Simulation summary

LDA on r2SCAN+rVV10 geometries predicts that brookite TiO2(001) (Pbca, free-standing slab, 6 cation layers) (hkl in the 9.2 × 5.4 × 5.1 Å cell setting, 7 H2O/50 Å² adsorbed on each face) (remark: not checked against measurements; some molecules are loosely bound and turn easily; sensitive to the arrangement of H) has an absolute value of the vacuum-level discontinuity across the film of 0.01 eV.
r2SCAN-D4/SMD//B3LYP-D4 gives Si-N bond breaking by F⁻(aq) in SiCN modeled as a Si(NH2)3-NHCH3 cluster (with 3 extra explicit water molecules and 1 M etchant, via an associative route) (remark: this method missed its lab check; in ωB97M-V/SMD it lies below a neighboring minimum, so is no barrier from that side) a relative Gibbs energy of TS2 (hydrogen transfer, 25 °C, separated reactants as zero) of 33.4 kJ/mol.
r2SCAN gives a Zn atom (bonded to 4 O; 2.60 Å from the defect) at interstitial H (charge -1; as a hydroxyl; nearest metals Zn at 2.6 Å, In at 2.7 Å, In at 2.8 Å, Zn at 2.9 Å and In at 3.1 Å) in amorphous In-Zn mixed oxide with a molar In-to-Zn ratio of 2:1 (remark: such values missed their lab check; a learned potential made the glass; it may ionize in a larger cell; metals trap two of the electrons, and in HSE06 such forms are almost never as stable as charge +1) a ⁶⁷Zn quadrupole coupling constant (C_Q) of 31.0 MHz and an electric field gradient asymmetry parameter of 0.87.
PBEsol gives perovskite-type BaZrO3 ((110) film at -2% biaxial strain, space group Imma, pseudocubic axes a ≤ b, single domain at 0 K and fixed strain) (remark: not checked against measurements) a through-thickness large-signal dielectric constant κ for a ±1 MV/cm field swing of 46.0, a field-induced polarization perpendicular to the film at 1 MV/cm of 3.98 μC/cm² and an electrostatic energy density stored at 1 MV/cm along the film normal of 1.98 J/cm³.
r2SCAN predicts that a Zn atom (with a share of the trapped electrons; neighbours O at 1.94, 2.14 and 2.19 Å; nearest metal In at 2.58 Å; 3.68 Å from the defect) at interstitial H (charge -1; as a hydroxyl; nearest metals Ga at 2.5 Å, Ga at 2.5 Å, Zn at 2.6 Å, Zn at 3.0 Å and In at 3.3 Å) in amorphous form of InGaZnO4 (remark: such values missed their lab check; a learned potential made the glass; it may ionize in a larger cell; metals trap two of the electrons, and in HSE06 such forms are almost never as stable as charge +1; includes a lasting rearrangement of the glass) has a ⁶⁷Zn quadrupole coupling constant (C_Q) of -21.5 MHz and an electric field gradient asymmetry parameter of 0.84.
r2SCAN+rVV10 gives an O atom (in C6H18N3O3Sn; bonded to 2 O) of the adsorbed product of the step O-Sn(NMe2)3* + O3 → O-Sn(NMe2)2(NMeCH2-OOOH)* (earlier: Sn(NMe2)4 binds at O-H and loses NMe2 as HNMe2) on α-cristobalite SiO2(101) slab with single (Q3) silanols at a coverage of 4.9 nm⁻² (0.61 nm⁻² coverage) (remark: the product may have lower forms) a smallest bonded O–O distance of 1.42 Å, an upper end of the O–O bond-length range of 1.45 Å and a height above the topmost non-hydrogen atom of the adsorbate-free surface of 1.0 Å.
rev-vdW-DF2 gives the reaction Ta(CH3O)3(NH)* → Ta(CH3O)3N* + H* on N-terminated ε-TaN(10-11) (remark: this method puts whole depositions too far uphill) a reaction energy with each species adsorbed separately of -0.85 eV.
optB88-vdW on rev-vdW-DF2 geometries gives an ordered monolayer of the carboxylic acid C7H6O2 (R-COOH → RCOO* + H*, R = phenyl, H* on a surface anion) on HfO2(-111) (monoclinic, clean surface) (packing density 2.29 molecules/nm², 1 per supercell) (remark: not checked against measurements) a per-molecule reaction energy ΔE_r (from the uncoated surface and gaseous reactant, ΔE_r < 0 favorable) of -2.89 eV.
PBE0-D3(BJ)//ωB97X-D3(BJ) predicts that Cl⁻ formation from gaseous CoH2Cl by electron-induced ion-pair dissociation, leaving a rearranged CoH2⁺ fragment (remark: not checked against measurements; a ground state's spin is unsure; a species has a lower, rearranged form) has a 0 K thermochemical limit for the reaction of 6.03 eV.
harmonic transition-state theory on r2SCAN+rVV10//rev-vdW-DF2 gives loss of one H atom from adsorbed CH3OH to the surface, forming CH2OH* and H*, on Si-terminated TaSi2(10-12) (remark: the same calculation in rev-vdW-DF2 missed its lab check on barriers) a decadic logarithm of the forward rate coefficient in s⁻¹ at 200 °C of -0.4, a decadic logarithm of the forward rate coefficient in s⁻¹ at 300 °C of 1.9, a decadic logarithm of the forward rate coefficient in s⁻¹ at 400 °C of 3.6, a log10 of the site-normalized backward rate constant in s⁻¹ at unit coverages, 300 °C of -1.9 and a log10 of the fraction of gas-phase collisions with the surface that lead to reaction at 300 °C of -9.0.
PBE0-D3(BJ)//ωB97X-D3(BJ) gives the gas-phase ion-pair formation e⁻ + LaF2 → LaF⁺ + F⁻ + e⁻ (remark: not checked against measurements) a 0 K thermochemical limit for the reaction of 8.86 eV.
B2GP-PLYP-D3(BJ)//ωB97X-D3(BJ) predicts that the gas-phase dissociative ionization e⁻ + GeHMe2Cl → GeHMe2 + Cl⁺ + 2 e⁻ (remark: not checked against measurements) has a 0 K thermochemical limit for the reaction of 17.25 eV.
HSE06 on r2SCAN+rVV10 geometries gives Sc-doped antipolar o-Hf0.5Zr0.5O2 (Pbca), Sc on 6.25% of cation sites, 1.56% compensating and 3.12% uncompensated V_O as fractions of O sites (σ = 0, single SQS configuration, Hf15Zr15Sc2O61) (remark: not checked against measurements) an E − E_Pca2_1 of -5.8 meV per formula unit.
r2SCAN+rVV10//rev-vdW-DF2 gives NiF2 on Ni-terminated δ-Ni2Si(100), indexed with b < a < c (remark: the same calculation in rev-vdW-DF2 missed its lab check on binding energies; a pose with a barely broken bond is lower; some starts fell apart, so it may be short-lived) a Gibbs adsorption energy within the harmonic approximation at 200 °C and 10 Pa of -1.56 eV, a Gibbs adsorption energy within the harmonic approximation at 300 °C and 10 Pa of -1.31 eV and a Gibbs adsorption energy within the harmonic approximation at 400 °C and 10 Pa of -1.05 eV.
r2SCAN predicts that a vacant O site with NH introduced, near the interface of amorphous Al2O3 on amorphous InGaZnO4 (at a depth of 5.1 Å in amorphous Al2O3 from interface 1) (remark: one site in one model; one charge is only metastable; the glass itself may hold the carrier; the same calculation in HSE06 missed its lab check) has a thermodynamic transition level ε(+2/0) relative to the valence band maximum of amorphous InGaZnO4 of 0.15 eV.
ωB97M-V/C-PCM//B3LYP-D4 gives the aqueous oxidation of the Ga-As bond of Ga(OH)2(H2O)-AsH2 (a cluster model of GaAs) by H2O2 (1 further explicit water, etchant at 1 mol/L, multistep oxidation) (remark: this method missed its lab check; no saddle was found, so a constrained structure stands in for it; includes the metal's uptake of water; the metal may hold too few waters) a free energy of the second transition state (Ga–As bond breaking) relative to the isolated reactants at 25 °C of -211.8 kJ/mol.
r2SCAN predicts that the O_i-Ti_In associate in c-In2O3 (ground-state structure at each charge state q) (remark: the supercell may bias an open shell's anisotropy; not checked against measurements) has a min. slope of formation energy vs. (001) biaxial tensile strain across orientational variants of the defect, q = +2, E_F = VBM of -55 meV/%, an upper bound over defect orientations of the formation energy change per unit tensile biaxial strain in the (001) plane, charge +2, Fermi level at VBM of 3 meV/%, a strain derivative of the defect formation energy for uniaxial stress along [110] (tensile strain positive), charge state +2, E_F at the VBM, minimum over defect orientations of -42 meV/% and a maximum strain derivative of the defect formation energy over orientations, uniaxial tension along [110], charge state +2, Fermi level at the VBM of 7 meV/%.
LAK on r2SCAN geometries gives an O atom (bonded to 1 In, 2 Ga and 1 Zn; 3.80 Å from the defect) at interstitial H (charge -1; as a hydroxyl; nearest metals Zn at 2.3 Å, Ga at 2.5 Å, In at 2.5 Å, Zn at 2.7 Å and Ga at 2.8 Å) in non-crystalline In–Ga–Zn oxide with [In]:[Ga]:[Zn] = 4:1:1 (remark: such values missed their lab check; a learned potential made the glass; it may ionize in a larger cell; metals trap two of the electrons, and in HSE06 such forms are almost never as stable as charge +1) a C_Q (e²qQ/h) of ¹⁷O of -2.24 MHz.
LAK with a full core hole on r2SCAN geometries gives an O atom (neighbours Ga at 1.88 Å (which has 4 O), In at 2.08 Å (4 O), In at 2.15 Å (6 O), In at 2.40 Å (6 O)) in non-crystalline In–Ga–Zn oxide with [In]:[Ga]:[Zn] = 2:2:1 (no defects, quench #3, broadening = 1 eV, energy calibrated to expt. ZnO peak) (remark: such values missed their lab check; a learned potential made the glass) an onset energy of the oxygen K-edge NEXAFS spectrum at the 0.25 Mb level of 531.98 eV, a spectral centroid E_c of the oxygen K-edge absorption in the range 528 to 548 eV of 538.62 eV, a position of the 1st of 3 absorption peaks at the O K edge of 533.2 eV, an energy of the 2nd of 3 peaks in the O K-edge XANES of 538.4 eV and an O K-edge photoabsorption peak location (no. 3 of 3) of 541.0 eV.
ωB97M-V//ωB97X-D3(BJ) predicts that the gas-phase reaction Si(CH3)3(N(CH3)2) + Si(OH)(CH3)(OSiH3)2 → Si(CH3)(OSiH3)2(OSi(CH3)3) + HN(CH3)2 (second reactant: a molecular model of a silanol beside a methyl; surface modeled: a low-k organosilicate) has a transmission coefficient κ (Eckart tunneling, highest TS, 100 °C) of 1, a transmission coefficient κ (Eckart tunneling, highest TS, 200 °C) of 1, a transmission coefficient κ (Eckart tunneling, highest TS, 300 °C) of 1 and a transmission coefficient κ (Eckart tunneling, highest TS, 400 °C) of 1.
r2SCAN gives F trapped at a vacancy in Ti (P63/mmc) (fluorine uptake from gaseous F2 at a site bordered by 5 Ti, counting the cost of creating the vacancy) (remark: not checked against measurements) a heat of solution without zero-point correction of -2.28 eV and a dissolution energy including zero-point vibrational energy of -2.25 eV.
RPBE//rev-vdW-DF2 gives the reaction cyclo[C(CH(CH3)2)CH2CH2C(CH3)CHCH]* → cyclo[C(CH(CH3)2)CHCH2C(CH3)CHCH]* + H* on Ru(10-15) an intrinsic activation energy of the surface step, from the adsorbed reactant of 0.33 eV and an E_TS − E(gas-phase reactant) of -0.76 eV.
HSE06 gives wurtzite-structure GaN containing 12.5 at.% magnesium and 12.5 at.% zirconium relative to total cations (σ = 0, single SQS configuration, Ga36Mg6Zr6N48) (remark: not checked against measurements) an ε_11^S (static, ⊥ c) of 10.11 and a c-axis static dielectric constant, strain-clamped of 12.92.
LDA on r2SCAN+rVV10 geometries predicts that a shorted capacitor of tetragonal (P4mm) BaTiO3 (001) between NiO2-ended LaNiO3(001) electrodes (17 cation planes thick, ending in BaO, cubic perovskite LaNiO3 strained to fit the film, abrupt single-domain model) (remark: the same calculation in r2SCAN+rVV10 missed its lab check; sensitive to spin; a band edge is near the Fermi level in r2SCAN+rVV10, so carriers may spill into the film; includes any change in the interface's bonding) has a Φ_n(P away from electrode) − Φ_n(P toward electrode) of 0.50 eV.
r2SCAN on HSE06 geometries predicts that the F_i-Sn_Si associate in diamond cubic Si (Fd-3m) (charge 0, spin 1/2, about Cs symmetry, nucleus: Si with 3 Si at 2.33 to 2.34 Å and 1 Sn at 2.51 Å, 2.51 Å from the atom with the most spin, mean of 2 alike) (remark: this charge is never the stable one; probably depends on the cell's size) has a site spin magnetisation (Voronoi-cell integration) of 0.039 electrons.
CCSD(T)//PBE0-D3(BJ) predicts that the gas-phase reaction SbH2Ph → SbH2 + Ph (remark: not checked against measurements) has a reaction enthalpy for bond cleavage at 298 K of 278.5 kJ/mol.
LAK on r2SCAN geometries gives an O atom (bonded to 4 Zn; 2.91 Å from the defect) at an O vacancy holding two H (charge +2; as one H on metal and a hydroxyl; the missing O was bonded to 3 In and 1 Zn; nearest metals Zn at 2.1 Å, In at 2.1 Å, In at 2.2 Å, In at 2.7 Å and Zn at 2.8 Å) in amorphous In-Zn mixed oxide with a molar In-to-Zn ratio of 1:3 (remark: such values missed their lab check; a learned potential made the glass; the sign means little, as η is near 1) a C_Q (e²qQ/h) of ¹⁷O of -2.34 MHz.
one-shot HSE06 on r2SCAN+rVV10 orbitals and geometries predicts that an isolated GaN(11-20) slab of 10 cation planes built from the P6_3mc wurtzite phase (uncapped, biaxial strain: -2%) (remark: not checked against measurements) has a surface energy (mean of both faces, relative to the equally strained crystal) of 1.98 J m-2, an energy relative to the bulk wurtzite (P63mc) phase without strain of 360.3 meV per cation and an energy of the equally strained crystal that it was cut from relative to the bulk wurtzite (P63mc) phase without strain of 21.5 meV per cation.
harmonic transition-state theory on r2SCAN+rVV10//rev-vdW-DF2 predicts that the reaction Ir(MeCp)(chd)* → Ir(chd)* + (MeCp)* on Ir(111) precovered with 1.2 (MeCp) per nm² (1.61 nm² cell, chd: 1,3-cyclohexadiene) (remark: the same calculation in rev-vdW-DF2 missed its lab check on clean surfaces' barriers; the path may rise further; only an estimate, as no saddle converged; may be too fast, as any rise to the separated fragments isn't counted) has a decadic logarithm of the forward rate coefficient in s⁻¹ at 200 °C of 3.7, a decadic logarithm of the forward rate coefficient in s⁻¹ at 300 °C of 5.0 and a decadic logarithm of the forward rate coefficient in s⁻¹ at 400 °C of 5.8.
LC-ωPBE-D3(BJ)/SMD//B3LYP-D4 gives the aqueous cleavage of the Si-O bond of Si(CH(CH3)2)(OH)2-OSiH3 (a cluster model of a low-k film or a silane's monolayer) by water (helped by H3PO4) (3 further explicit waters, etchant at 1 mol/L, associative path) (remark: this method missed its lab check) a reactant-complex free energy at 25 °C, referenced to the free reactants of 11.7 kJ/mol, a free energy of TS1 (Si–O formation with H transfer) relative to the isolated reactants at 25 °C of 99.5 kJ/mol, a free energy ΔG of the reaction intermediate referenced to infinitely separated reactants (adduct, 25 °C) of 97.6 kJ/mol and a free energy of the product complex with respect to the isolated reactants at 25 °C of 48.8 kJ/mol.
LDA predicts that wurtzite AlN with silicon substituted on 6.25% of cation sites and a compensating cation-vacancy concentration of 2.08% of cation sites ((0001) thin film under +2% biaxial strain, one quasirandom Al44Si3N48 supercell) (remark: not checked against measurements) has an ε_11^S (static, ⊥ c) of 8.59 and a c-axis static dielectric constant, strain-clamped of 10.25.
harmonic transition-state theory on rev-vdW-DF2 predicts that breakdown of CH3NH already adsorbed on N/Ti-terminated TiN(100) into CH3* and NH* (remark: this method missed its lab check on barriers) has a decadic logarithm of the forward rate coefficient in s⁻¹ at 200 °C of -12.0, a decadic logarithm of the forward rate coefficient in s⁻¹ at 300 °C of -7.6, a decadic logarithm of the forward rate coefficient in s⁻¹ at 400 °C of -4.5 and a log10 of the site-normalized backward rate constant in s⁻¹ at unit coverages, 300 °C of -2.8.